When a (010) slab of triclinic LiV6Se8 (lithium vanadium selenide) [#1] is calculated with DFT (r2SCAN), the adsorption energy of H by r2SCAN is 0.19 eV. We ran DFT (r2SCAN) on a (112) slab of orthorhombic GdFe2SiC [#63] and found that its adsorption energy of H by r2SCAN is -0.981 eV, its adsorption energy of CO by r2SCAN is -2.38 eV and its adsorption energy of H less that of CO by r2SCAN is 1.40 eV. We ran DFT (r2SCAN) on a (0001) slab of hexagonal ordered Hf0.5Zr0.5 [#187] (slab: large) and found that its adsorption energy of H by r2SCAN is -1.27 eV. We ran DFT (r2SCAN) on a (100) slab of monoclinic Ac-Ni-In compound AcNiIn [#12] (slab: large) and found that its adsorption energy of H by r2SCAN is -0.357 eV, its adsorption energy of CO by r2SCAN is -0.74 eV and its adsorption energy of H less that of CO by r2SCAN is 0.39 eV. When a (120) slab of orthorhombic MoPt2Si3 (molybdenum platinum silicide) [#26] is calculated with DFT (r2SCAN), the adsorption energy of H by r2SCAN is -0.69 eV, the adsorption energy of CO by r2SCAN is -1.80 eV and the adsorption energy of H less that of CO by r2SCAN is 1.11 eV. We ran DFT (r2SCAN) on a (11-21) slab of hexagonal Sc-Pt-In compound ScPtIn [#189] and found that its adsorption energy of H by r2SCAN is -0.55 eV. When a (010) slab of orthorhombic La-Ni compound LaNi [#63] is calculated with DFT (r2SCAN), the adsorption energy of H by r2SCAN is -0.78 eV, the adsorption energy of S by r2SCAN is -3.57 eV and the adsorption energy of H less that of S by r2SCAN is 2.79 eV. We ran DFT (r2SCAN) on ScZr3 [P63/mmc] and found that its adsorption energy of H by r2SCAN is -1.22 eV.